DFT-r2SCAN run on Al [Fm-3m], free-standing 1.15 nm thick (111) film, 5 atomic layers, with 7.3 F atoms/nm² adsorbed in an ordered layer on the top face finished: geometry-optimised interlayer separation (layers 1 and 2 from the top) = 2.441 Å, geometry-optimised interlayer separation (layers 2 and 3 from the top) = 2.347 Å, geometry-optimised interlayer separation (layers 3 and 4 from the top) = 2.301 Å
DFT-r2SCAN run on zirconium mononitride [Fm-3m, no. 225], free-standing (111) slab, 0.4 nm thick,, 3 atomic layers, both faces Zr-terminated (remark: magnetic here, unlike the bulk, perhaps spuriously) finished: geometry-optimised interlayer separation (layers 1 and 2 from the top) = 1.241 Å, geometry-optimised interlayer separation (layers 2 and 3 from the top) = 1.241 Å
DFT-r2SCAN run on molybdenum [Im-3m, no. 229], free-standing (110) slab, 2.9 nm thick,, 13 atomic layers, with 7.1 H atoms/nm² adsorbed in an ordered layer on the top face finished: geometry-optimised interlayer separation (layers 1 and 2 from the top) = 2.162 Å, geometry-optimised interlayer separation (layers 2 and 3 from the top) = 2.241 Å, geometry-optimised interlayer separation (layers 3 and 4 from the top) = 2.234 Å
DFT-r2SCAN run on tantalum metal [Im-3m, no. 229], free-standing (110) slab, 3.04 nm thick,, 13 atomic layers finished: geometry-optimised interlayer separation (layers 1 and 2 from the top) = 2.231 Å, geometry-optimised interlayer separation (layers 2 and 3 from the top) = 2.340 Å, geometry-optimised interlayer separation (layers 3 and 4 from the top) = 2.335 Å
DFT-r2SCAN run on molybdenum monophosphide [P-6m2, no. 187], free-standing (0001) slab, 0.8 nm thick,, 5 atomic layers, both faces Mo-terminated, with 5.5 H atoms/nm² adsorbed in an ordered layer on the top face (remark: magnetic here, unlike the bulk, perhaps spuriously) finished: geometry-optimised interlayer separation (layers 1 and 2 from the top) = 1.488 Å, geometry-optimised interlayer separation (layers 2 and 3 from the top) = 1.618 Å, geometry-optimised interlayer separation (layers 3 and 4 from the top) = 1.677 Å
DFT-r2SCAN run on cobalt disilicide [Fm-3m, no. 225], free-standing (111) slab, 1.12 nm thick,, 11 atomic layers, both faces Si-terminated and cut 1.53 Å above the next Si layer finished: geometry-optimised interlayer separation (layers 1 and 2 from the top) = 1.420 Å, geometry-optimised interlayer separation (layers 2 and 3 from the top) = 0.864 Å, geometry-optimised interlayer separation (layers 3 and 4 from the top) = 0.832 Å
DFT-r2SCAN run on rhodium aluminide [Pm-3m, no. 221], free-standing (110) slab, 2.95 nm thick,, 14 atomic layers finished: geometry-optimised interlayer separation (layers 1 and 2 from the top) = 2.109 Å, geometry-optimised interlayer separation (layers 2 and 3 from the top) = 2.100 Å, geometry-optimised interlayer separation (layers 3 and 4 from the top) = 2.104 Å
DFT-r2SCAN run on cobalt monosilicide [P213, no. 198], free-standing (100) slab, 1.1 nm thick,, 20 atomic layers, both faces Co/Si-terminated and cut 0.87 Å above the next Co/Si layer (remark: magnetic here, unlike the bulk, perhaps spuriously) finished: relaxed interlayer distance between layers 1 and 2 from the top (negative because their order is reversed) = -0.022 Å, geometry-optimised interlayer separation (layers 2 and 3 from the top) = 0.614 Å, geometry-optimised interlayer separation (layers 3 and 4 from the top) = 0.258 Å
DFT-PBEsol run on platinum [Fm-3m, no. 225], free-standing (111) slab, 1.36 nm thick,, 6 atomic layers finished: geometry-optimised interlayer separation (layers 1 and 2 from the top) = 2.281 Å, geometry-optimised interlayer separation (layers 2 and 3 from the top) = 2.250 Å, geometry-optimised interlayer separation (layers 3 and 4 from the top) = 2.242 Å
DFT-r2SCAN run on iridium [Fm-3m, no. 225], free-standing (100) slab, 1.16 nm thick,, 6 atomic layers finished: geometry-optimised interlayer separation (layers 1 and 2 from the top) = 1.818 Å, geometry-optimised interlayer separation (layers 2 and 3 from the top) = 1.942 Å, geometry-optimised interlayer separation (layers 3 and 4 from the top) = 1.930 Å
DFT-r2SCAN run on nickel disilicide [Fm-3m, no. 225], free-standing (111) slab, 0.62 nm thick,, 6 atomic layers, both faces Si-terminated and cut 0.78 Å above the next Ni layer, with 8 N atoms/nm² adsorbed in an ordered layer on the top face (remark: the adsorbed layer is unstable against desorbing as molecules) finished: geometry-optimised interlayer separation (layers 1 and 2 from the top) = 1.100 Å, geometry-optimised interlayer separation (layers 2 and 3 from the top) = 0.810 Å, geometry-optimised interlayer separation (layers 3 and 4 from the top) = 1.504 Å
DFT-r2SCAN run on TiSi2 [Fddd], free-standing 1.07 nm thick (001) film, with a the shortest axis and c the longest, 5 atomic layers, with 5.1 O atoms/nm² adsorbed in an ordered layer on the top face finished: geometry-optimised interlayer separation (layers 1 and 2 from the top) = 2.133 Å, geometry-optimised interlayer separation (layers 2 and 3 from the top) = 2.136 Å, geometry-optimised interlayer separation (layers 3 and 4 from the top) = 2.141 Å
DFT-r2SCAN run on tungsten monocarbide [P-6m2, no. 187], free-standing (0001) slab, 0.99 nm thick,, 7 atomic layers, both faces W-terminated finished: geometry-optimised interlayer separation (layers 1 and 2 from the top) = 1.356 Å, geometry-optimised interlayer separation (layers 2 and 3 from the top) = 1.439 Å, geometry-optimised interlayer separation (layers 3 and 4 from the top) = 1.422 Å
DFT-r2SCAN run on ruthenium metal [P63/mmc, no. 194], free-standing (10-10) slab, 0.7 nm thick,, 6 atomic layers, both faces Ru-terminated and cut 0.78 Å above the next layer (remark: magnetic here, unlike the bulk, perhaps spuriously) finished: geometry-optimised interlayer separation (layers 1 and 2 from the top) = 0.650 Å, geometry-optimised interlayer separation (layers 2 and 3 from the top) = 1.592 Å, geometry-optimised interlayer separation (layers 3 and 4 from the top) = 0.733 Å
DFT-r2SCAN run on copper [Fm-3m, no. 225], free-standing (110) slab, 0.76 nm thick,, 6 atomic layers finished: geometry-optimised interlayer separation (layers 1 and 2 from the top) = 1.137 Å, geometry-optimised interlayer separation (layers 2 and 3 from the top) = 1.326 Å, geometry-optimised interlayer separation (layers 3 and 4 from the top) = 1.236 Å
DFT-r2SCAN run on NiAl [Pm-3m], free-standing 1.21 nm thick (110) film, 6 atomic layers, with 8.6 F atoms/nm² adsorbed in an ordered layer on the top face finished: geometry-optimised interlayer separation (layers 1 and 2 from the top) = 2.062 Å, geometry-optimised interlayer separation (layers 2 and 3 from the top) = 2.030 Å, geometry-optimised interlayer separation (layers 3 and 4 from the top) = 2.033 Å